{"formula": "CaLiLuIn", "sg": "F-43m", "xc": "DFT-PBEsol", "atomic volume [A^3/atom]": 25}